Computed values

[r2SCAN] CuSc2Hf2N5 in R-3m: formation energy = -1.73 eV/atom